DFT results

With r2SCAN+rVV10, we obtain for Na2ZrSe2 (P-3m1, #164) an exfoliation energy of 44.7 meV/Å^2 and an E_exf (no vdW term) of 38.6 meV/Å^2.
With DFT-r2SCAN, we obtain for BaAu2O2 (I41/amd) a ΔH_f of -1.27 eV/atom.